Simulation summary

Bi$_{2}$AsS$_{2}$ (C2/m, #12)
functional: hybrid DFT (HSE06)
formation energy from the elements: -0.2 eV/atom

Al$_{3}$NiPd$_{2}$Zr$_{3}$ (P$\bar{6}$2m, #189)
functional: MS0
formation energy from the elements: -0.8 eV/atom

HfZrMoZn (P4mm)
functional: WC
remark: doubtful: it includes the strain energy of another functional's geometry
formation energy from the elements: -0.2 eV/atom

PdHf$_{2}$H$_{2}$ (I4/mmm, #139)
functional: PET-MAD-S 1.6 (machine-learned potential)
formation energy from the elements: -0.5 eV/atom

GaZn$_{3}$Ni$_{3}$ (R$\bar{3}$m, #166)
functional: DFT (PBEsol)
formation energy from the elements: -0.3 eV/atom

BaAg2AlSe4 (I222)
functional: DFT (PBEsol)
formation energy from the elements: -0.8 eV/atom

Hg$_{3}$Pd$_{4}$Ta$_{2}$ (C2/m, #12)
functional: vdW-DF
remark: doubtful: it includes the strain energy of another functional's geometry
formation energy from the elements: 0.0 eV/atom

LaAu3 (P63/mmc)
functional: BEEF-vdW
formation energy from the elements: -0.7 eV/atom

chalcopyrite magnesium silicon phosphide
functional: DFT-LDA
formation energy from the elements: -0.4 eV/atom

Ag$_{3}$Ca$_{3}$PSb$_{2}$ (P$\bar{6}$2m, #189)
functional: PET-OMat-S (machine-learned potential)
formation energy from the elements: -0.7 eV/atom

GaHf$_{6}$Sb$_{2}$ (P$\bar{6}$2m, #189)
functional: optB86b-vdW
remark: doubtful: it includes the strain energy of another functional's geometry
formation energy from the elements: -0.5 eV/atom

Pd$_{5}$Sc$_{4}$Y (P4/mmm, #123)
functional: r2SCAN+SOC
remark: doubtful: it includes the strain energy of another functional's geometry
formation energy from the elements: -0.9 eV/atom

Cu$_{4}$Pt$_{5}$W (P4/mmm, #123)
functional: PET-OMat-S (machine-learned potential)
formation energy from the elements: -0.2 eV/atom

ZnSc$_{2}$N (Cmcm, #63)
functional: PET-OMat-S (machine-learned potential)
formation energy from the elements: -1.1 eV/atom

Au$_{2}$CaBa$_{3}$O$_{4}$Cl$_{2}$ (Pm, #6)
functional: DFT (PBEsol)
formation energy from the elements: -2.1 eV/atom

La$_{4}$PSe$_{2}$S (I4/mmm, #139)
functional: DFT-LDA
remark: doubtful: it includes the strain energy of another functional's geometry
formation energy from the elements: -2.0 eV/atom

Cu$_{4}$AlMo (C2, #5)
functional: PET-OMat-S (machine-learned potential)
formation energy from the elements: 0.1 eV/atom

Ti$_{6}$Ge$_{2}$Pt (P$\bar{6}$2m, #189)
functional: DFT-LDA
remark: doubtful: it includes the strain energy of another functional's geometry
formation energy from the elements: -0.7 eV/atom

Cd2SSe (P3m1)
functional: PET-OMAD-S (machine-learned potential)
formation energy from the elements: -0.6 eV/atom

Ni$_{2}$SrP$_{2}$ (I4/mmm, #139)
functional: hybrid DFT (HSE06)
remark: doubtful: it includes the strain energy of another functional's geometry
formation energy from the elements: -0.8 eV/atom

Rh$_{2}$Mg$_{2}$Sr (P4/mbm, #127)
functional: optB88-vdW
remark: doubtful: it includes the strain energy of another functional's geometry
formation energy from the elements: -0.4 eV/atom

AlY$_{3}$Se$_{2}$ (Immm, #71)
functional: DFT-LDA
formation energy from the elements: -1.4 eV/atom

Cu$_{2}$AgCo$_{2}$ (P3m1, #156)
functional: mBEEF
remark: doubtful: it includes the strain energy of another functional's geometry
formation energy from the elements: 0.2 eV/atom

InBi$_{2}$SbSTe$_{5}$ (Pm, #6)
functional: r2SCAN+D3(BJ)
formation energy from the elements: -0.3 eV/atom